Simulation summary

compound, case, method, remark, ΔE relative to the polar Pca2_1 phase [meV per formula unit]
antipolar orthorhombic (Pbca) Hf0.5Zr0.5O2 with Pb on 6.25% of the cation sites and compensating vacancies on 3.12% of the O sites, "stress-free, one quasi-random Hf15Zr15Pb2O62 cell", r2SCAN, not checked against measurements, -13.4
non-polar orthorhombic (Pbcn) HfO2 with uncompensated vacancies on 3.12% of the O sites, unstrained Hf32O62 supercell, r²SCAN+rVV10, not checked against measurements, 93.5
gadolinium- and fluorine-doped tetragonal ZrO2 (space group P42/nmc) with Gd on 3.12% of the cation sites and F on 1.56% of the anion sites, "fully relaxed, single Zr31GdO63F SQS", LDA, the same calculation in r2SCAN+rVV10 missed its lab check, 10.8
tetragonal (P42/nmc) Hf0.5Zr0.5O2 with Fe on 18.8% of the cation sites and compensating vacancies on 4.69% of the O sites, "stress-free, one quasi-random Hf13Zr13Fe6O61 cell", r²SCAN+rVV10, "this method missed its lab check; the tetragonal cell is distorted, and is tetragonal only on average", -21.4